First-principles data

clean TiC(100) surface with an adsorbed Bi_3 cluster, energetically best mounded or standing shape
functional: r2SCAN+rVV10
shortest Bi-Bi distance within the cluster: 2.88 Å
shortest distance to a surface C atom: 2.30 Å
net Bader charge on the cluster: 0.22 e
net Hirshfeld spin moment on the cluster: 0.0 μB
adhesion energy against the free cluster frozen in this shape (positive if bound): 3.73 eV

otherwise adsorbate-free Ge(001)-(2×1), reaction SiHCl2* → SiHCl* + Cl* (decomposition of an adsorbed fragment; the group's Cl moves to a surface Ge atom that is three or more bonds from its site, and its Si atom bonds to a surface Ge atom that is two bonds from its site) at the two atoms of one dimer (Ge-SiHCl2 and Ge-H), slab model with a 2.56 nm² lateral cell
functional: rev-vdW-DF2//r2SCAN+rVV10
remark: r2SCAN+rVV10 missed its lab check on barriers; a state with two lone dangling bonds may have a lower, spin-polarized form; the reference surface relaxed to a lower form
activation barrier: 1.06 eV
reverse barrier: 0.30 eV

platinum dialuminide [Fm-3m, no. 225], O at a vacancy of Pt near Pt on Al's site
functional: r2SCAN meta-GGA
remark: not checked against measurements
formation energy relative to that of interstitial O next to a vacancy of Al: -1.06 eV

Si dangling bond (backed by three O) with added O near the interface of SiO2 on Si0.75Ge0.25(110) strained to Si, 4.3 Å deep in a-SiO2, measured from interface 2
functional: r2SCAN meta-GGA
remark: one site in one model; the site was built around H, so may be tight; a lower structure may be missing; not checked against measurements
passivation reaction energy (negative if exothermic) exchanging atoms with O2 molecules (Fermi level at mid-gap of Si0.75Ge0.25): -3.19 eV
passivation reaction energy (negative if exothermic) from H2O, releasing H2 (Fermi level at mid-gap of Si0.75Ge0.25): -0.71 eV

initially bare W(110), then modified (added H: 3.5 per nm²), recoil ejection of WH from the surface, kick along the outward normal to the group WH as a whole with ligands that it shared with its neighbours, which has 10 W-W and 2 H-W bonds to the surface and whose W lies 1.06 Å below the highest atom, 0.85 nm² cell at 0 K, one trajectory after a recoil of 10.88 eV, the departing fragment being the kicked atoms with any ligands that hung on them, less any that have broken away
functional: r2SCAN molecular dynamics
rise of the departing fragment (at 174.62 fs): 3.51 Å
rise of the departing fragment (at 234.34 fs): 4.01 Å
rise of the departing fragment (at 305.45 fs): 4.50 Å

carbon [Fd-3m, no. 227], gallium on a lattice site, charge +1, spin 1, about C3v symmetry, nucleus: C with 3 C at 1.51 Å and 1 Ga at 1.76 Å, 2.95 Å from the atom with the most spin
functional: HSE06 hybrid DFT
remark: probably depends on the cell's size
principal ¹³C hyperfine value (smallest in size): -3.55 MHz
principal ¹³C hyperfine value (middle in size): -3.55 MHz
principal ¹³C hyperfine value (largest in size): -5.50 MHz
core-polarization part of the isotropic ¹³C hyperfine coupling: -0.69 MHz

Al interstitial in hydrogenated amorphous silicon carbonitride (a-SiCN:H, 39 at.% H), charge state +1, averaged over cells
functional: r2SCAN meta-GGA
remark: the glass is a bond-switching model
Bader charge of Al (at the transition state of migration): 1.40 e
distance from Al to its nearest atom (at the transition state of migration): 1.92 Å
strain energy of the glass (at the transition state of migration): 2.44 eV

vertically stacked bilayer of SnSSe over PtSe2 (SnSSe ordered Se-Sn-S from below) in AbC BcA stacking, stacking order: bottom → top, anions: uppercase, in-plane lattices: strained to match
functional: optB86b-vdW
remark: not checked against measurements
valence band maximum relative to the vacuum above: -5.994 eV
conduction band minimum relative to the vacuum above: -5.552 eV

Zn4SeS3 [P-43m, no. 215], calcium substituting for zinc, alloy with an ordered atomic arrangement
functional: HSE06 hybrid DFT
only stable charge: 0.00 e

amorphous ternary oxide containing indium and gallium in a mole ratio of 1 to 2, O atom (bonded to 2 In and 2 Ga; 2.48 Å from the defect) at an O vacancy holding one H (charge -1; as H on metal; the missing O was bonded to 1 In and 2 Ga; nearest metals Ga at 1.5 Å, In at 1.6 Å, Ga at 2.3 Å, Ga at 3.3 Å and In at 3.4 Å)
functional: r2SCAN meta-GGA
remark: not checked against measurements; a learned potential made the glass; metals trap two of the electrons, and in HSE06 such forms are almost never as stable as charge +1; without the cell's charged background, about 0.2 eV higher per unit of positive charge; with the core hole its sign may differ
initial-state O 1s binding-energy shift (relative to its element's mean in the defect-free film): -0.36 eV
initial-state O 1s binding-energy shift (relative to the same atom without the defect): -0.19 eV

reduced-density amorphous InGaZnO4 (ρ = 5.24 g cm⁻³), O atom (bonded to 3 Ga and 1 Zn; to 2 Ga and 1 Zn without the defect; 2.71 Å from the defect) at an O vacancy with one H 2.6 Å away (charge -1; as H on metal; the missing O was bonded to 2 In and 2 Zn; the metals nearest to the vacant site are In at 1.6 Å, In at 2.0 Å, Zn at 2.2 Å, Zn at 2.3 Å and Ga at 3.4 Å)
functional: r2SCAN meta-GGA
remark: such values missed their lab check; a learned potential made the glass; metals trap two of the electrons, and in HSE06 such forms are almost never as stable as charge +1
quadrupole coupling C_Q of ¹⁷O: 3.43 MHz
field-gradient asymmetry η: 0.79

silicon, complex formed by interstitial chromium and indium on a lattice site, charge +1, spin 2, about Cs symmetry, nucleus: Si with 3 Si at 2.34 to 2.36 Å, 1 In at 2.67 Å and 1 Cr at 2.71 Å, 2.71 Å from the atom with the most spin, mean of 2 alike
functional: HSE06 hybrid DFT
remark: the isotropic part lacks core polarization
isotropic ²⁹Si hyperfine coupling a: 9.89 MHz
axial ²⁹Si hyperfine coupling b (A∥ = a + 2b): 2.96 MHz